formula & case & theory & remark & ω_harm (intensity-weighted mean) [1/cm] \\
\hline
α-cristobalite SiO2(101) with 4.9 single silanols per nm² & band of the antisymmetric C-H stretch of CH2 bonded to two C (2 modes per cell) at the reacting site after the step O-H* + Ir(MeCp)(chd) → O-Ir(chd)* + MeCpH (chd = 1,3-cyclohexadiene), 1.6 nm² cell & DFT-PBEsol & such values missed their lab check in r2SCAN+rVV10; the product may have lower forms & 2993 \\